DFT results

At the a mean-field microkinetic model on rev-vdW-DF2 (worse than guessing on published processes) level, thermal ALD of Ru on Ru(0001) from Ru(EtCp)(dmpd), then CH3CH2OH (doses: 10 Pa for 2 s then 100 Pa for 10 s, with 5 s purges, dmpd: 2,4-dimethylpentadienyl) (remark: this model missed its lab check; the model has no sink for the precursor's carbon, so any that stays limits growth; no growth of Ru, with solid C favoured; that may be false, as this functional puts deposition too far uphill) shows a net areal density of Ru atoms added per cycle at 100 °C of 0.00 atoms/nm², a net areal density of Ru atoms added per cycle at 200 °C of 0.00 atoms/nm², a net areal density of Ru atoms added per cycle at 300 °C of 0.00 atoms/nm² and a net areal density of Ru atoms added per cycle at 400 °C of 0.00 atoms/nm².